First-principles data

r2SCAN run on bradleyite (Na3Mg(CO3)(PO4)) finished: bulk modulus = 69 GPa
r2SCAN run on Cu2MgCr4S8 (R-3m) finished: bulk modulus = 97 GPa
r2SCAN+U run on BaZnFeF7 (P21/c) finished: bulk modulus = 65 GPa
r2SCAN run on Sr2Pd2Ga (Fdd2) finished: bulk modulus = 54 GPa
r2SCAN run on LaMg2Ru (Cmcm) finished: bulk modulus = 49 GPa
r2SCAN+rVV10 run on MnRhBi3 (Cmmm) finished: bulk modulus = 46 GPa
r2SCAN run on FeSn2 (I4/mcm) finished: bulk modulus = 82 GPa
r2SCAN run on YMg2Pt4Al (R-3m) finished: bulk modulus = 122 GPa
r2SCAN run on Y3PN5 (I4/mcm) finished: bulk modulus = 167 GPa
r2SCAN run on Sr2PdAuAs2 (P-6m2) finished: bulk modulus = 67 GPa
r2SCAN run on Nb4FeNi (P4/mcc) finished: bulk modulus = 189 GPa
r2SCAN run on Y4ZnAl12 (Im-3m) finished: bulk modulus = 76 GPa